According to DFT (PBEsol), AlInPAs (No. 156) has a mean electron effective mass of 0.09 electron masses.

According to hybrid DFT (HSE06), C6H12N2Te4Sn (No. 15) has a mean electron effective mass of 1.64 electron masses.

According to r2SCAN+D3(BJ), C10H8I2N2Pt (C2/c) (at 2 GPa) (remark: doubtful) has a mean electron effective mass of 2.51 electron masses.

At the rVV10 level, Sn4H6Cl10Si4 (No. 2) (remark: doubtful) shows a mean electron effective mass of 0.82 electron masses.

According to DFT (PBEsol), Al2In3P4Sb (No. 160) has a mean electron effective mass of 0.08 electron masses.

According to DFT (r2SCAN), Cd4MgSTe4 (R3m) has a mean electron effective mass of 0.15 electron masses.

At the DFT (r2SCAN) level, NbLaMg2O6 (No. 12) shows a mean electron effective mass of 0.74 electron masses.

At the DFT (r2SCAN) level, Cs2InH5 (P4/mmm) shows a mean electron effective mass of 0.42 electron masses.

At the DFT (r2SCAN) level, C10H8Br2Cl2As2Pt (No. 2) shows a mean electron effective mass of 0.79 electron masses.

At the DFT (PBEsol) level, NiLuLiGe (No. 216) shows a mean electron effective mass of 0.56 electron masses.

At the HLE17 level, GaZnAgS3 (No. 8) (+2% equibiaxial strain in (001), other strain components zero) shows a mean electron effective mass of 0.24 electron masses.

At the DFT (r2SCAN) level, Cu3ClI2 (Imm2) shows a mean electron effective mass of 0.21 electron masses.

At the DFT (PBEsol) level, cesium hexafluoroscandate (Cs3ScF6) (No. 225) (constrained to the Cs3TbF6 lattice) shows a mean electron effective mass of 0.48 electron masses.

According to DFT-LDA, InKSe2 (No. 122) (remark: doubtful: it relaxed to a cell whose proportions differ from the given one's by over 8%) has a mean electron effective mass of 0.22 electron masses.

At the GLLB-SC level, CBrN (No. 44) shows a mean electron effective mass of 0.86 electron masses.

According to SCAN, SnBa3O4 (No. 38) has a mean electron effective mass of 1.24 electron masses.

According to LAK, Sr2BO3Br (P321) has a mean electron effective mass of 0.53 electron masses.

At the rev-vdW-DF2 level, SbAsSe4 (No. 2) (remark: doubtful: this method may have relaxed the cell to another structure than the given one) shows a mean electron effective mass of 0.23 electron masses.

At the DFT (PBEsol) level, Sr6N2BiP (No. 225) (remark: doubtful: the gap is so narrow that the bands may be inverted) shows a mean electron effective mass of 0.20 electron masses.

At the HISS level, C20H20S2 (No. 2) (under 2 GPa) (remark: doubtful) shows a mean electron effective mass of 2.12 electron masses.

According to EV93, In4Sr3O9 (No. 155) has a mean electron effective mass of 0.32 electron masses.

At the mBJ level, Ag2MgBaP2O8 (No. 147) shows a mean electron effective mass of 0.50 electron masses.

At the DFT (r2SCAN) level, InScK2O4 (No. 187) shows a mean electron effective mass of 0.51 electron masses.

According to DFT (r2SCAN), Al3GaO4 (C2) (+1% biaxial strain in the (001) plane) (remark: doubtful) has a mean electron effective mass of 0.87 electron masses.

At the DFT (r2SCAN) level, tin dioxide (SnO2) (No. 87) (strained +1.12% in shear between [100] and [001]) shows a mean electron effective mass of 0.31 electron masses. As measured, unstrained SnO2 (P42/mnm) has an electron mass of 0.3 m_e (density-of-states).

According to rev-vdW-DF2, Sr2Ba2NaB3N6 (No. 69) (constrained to the NaSr2Pb2B3N6 lattice) has a mean electron effective mass of 0.37 electron masses.

At the N12 level, SnSi3O8 (No. 5) shows a mean electron effective mass of 1.00 electron masses.

According to r2SCAN+D3(BJ), CH3PbNO (No. 62) has a mean electron effective mass of 0.89 electron masses.

According to BLYP+D3, Sr4SeTe3 (No. 65) (uniaxial strain ∥ [100]: +1.2%) (remark: doubtful) has a mean electron effective mass of 0.33 electron masses.

At the DFT (r2SCAN) level, C6H10O6 (No. 5) (under 4 GPa) (remark: doubtful) shows a mean electron effective mass of 6.41 electron masses.

According to DFT (r2SCAN), TiLa2MgO6 (No. 148) has a mean electron effective mass of 2.32 electron masses.

According to DFT (r2SCAN), Au2TlKI4 (No. 23) (remark: doubtful) has a mean electron effective mass of 1.01 electron masses.